Computed values

CaYTeSe in No. 160 was studied in MVS, where its density of states within about 0.2 eV of the Fermi level equals 0.390 states/eV per atom and its mean Fermi velocity equals 5.836 10⁵ m/s.
Within HSE06, Ba₄PoI₄ in No. 12 is found to have a density of states within about 0.4 eV of the Fermi level of 0.424 states/eV per atom.
Silicon substituting for phosphorus (Si_P) in BaNi₂P₂O₈ in No. 148 (site fraction 1/8) was studied in PBEsol (remark: not the ground state; doubtful), where its substitution energy equals 0.22 eV.
Within r²SCAN+D3(BJ), Sc8Se6TeS5 in P2/m is found to have an energy of formation of -1.97 eV per atom.
Within PBEsol, thallium substituting for silicon (Tl_Si) (site 1 of 2) in B₃Si in No. 74 (site fraction 1/16) (remark: doubtful: the cell isn't fully relaxed) is found to have a net spin moment of the cell of 0.888 μB and a largest spin moment on one atom of 0.091 μB.
Mn₂TiS₄ in No. 8 was studied in r2SCAN (remark: doubtful), where its volume equals 18.6 Å³ per atom.
The (110) surface plane of CaY₂Se₄ in No. 74 (11.6 Å slab) was studied in PBEsol, where its electron affinity equals 3.79 eV.
Zr₂RhAu₆ in No. 12 was studied in OFR2, where its density of states within about 0.2 eV of the Fermi level equals 0.416 states/eV per atom.